short-circuited VN(111)/Al0.86B0.14N(0001)/VN(111) capacitor with a wurtzite film and N-terminated electrodes, 8 cation planes thick, ordered alloy with zigzag chains of the rarer cation, rock-salt VN strained to fit the film, single domain | r2SCAN+rVV10 (remark: this method missed its lab check; an electrode reconstructed; an interface reacted; sensitive to spin; includes any change in the interface's bonding) | change in electron Schottky barrier height on polarization reversal (P away from minus toward the electrode): 0.17 eV | λ_eff: 0.006 Å
W/o-Hf0.5Zr0.5O2/W stack in short circuit ((001)-oriented Pca2_1 film, (110)-oriented metal), 8 cation planes thick, ordered alloy, bcc W strained to fit the film, abrupt single-domain model, polarization counted from cubic fluorite, with Ta in place of the metal of the electrode's first plane at its top interface, at the top electrode | PBEsol with a finer k-mesh on r2SCAN+rVV10 geometries (remark: the same calculation in r2SCAN+rVV10 missed its lab check; includes any change in the interface's bonding) | change in electron Schottky barrier height on polarization reversal (P away from minus toward the electrode): -0.06 eV
Co/o-ZrO2/Co stack in short circuit ((111)-oriented Pca2_1 film, (0001)-oriented metal), 6 cation planes thick, hcp Co strained to fit the film, abrupt single-domain model, polarization counted from cubic fluorite | PBEsol with a finer k-mesh on r2SCAN+rVV10 geometries (remark: the same calculation in r2SCAN+rVV10 missed its lab check; an electrode reconstructed; includes any change in the interface's bonding) | change in electron Schottky barrier height on polarization reversal (P away from minus toward the electrode): -0.03 eV
a shorted capacitor of wurtzite Zn0.67Mg0.33O (0001) between Al-ended NiAl(001) electrodes, 8 cation planes thick, ordered alloy with zigzag chains of the rarer cation, CsCl-type NiAl strained to fit the film, single domain | PBEsol on r2SCAN+rVV10 geometries (remark: the same calculation in r2SCAN+rVV10 missed its lab check; an interface reacted; sensitive to the k-mesh; carriers spilled into the film in r2SCAN+rVV10, so barriers and fields reflect a pinned band edge, not the interface; includes any change in the interface's bonding) | change in electron Schottky barrier height on polarization reversal (P away from minus toward the electrode): -0.30 eV